compound, system, theory, remark, bond length O-Ti [Å], shortest hydrogen-bond length from H to its acceptor (accepted from O) [Å], hydrogen-bond length from H to its acceptor (accepted from N) [Å]
hydroxyl-covered anatase TiO2(001) with a terminal OH density of 4.7 × 10¹⁴ cm⁻², "surface O atom (bonded to Ti; accepting an H bond from N, accepting 2 H bonds from O; 0.2 Å below the adsorbate-free surface's top heavy atom) beside reacted HNMe2 (turned into C2H8N (with H from the slab, with no bond to the surface)), surface coverage 0.78 nm⁻²", r2SCAN+rVV10, the real surface's full reconstruction is left out; other products may be lower, 1.72, 1.55, 1.60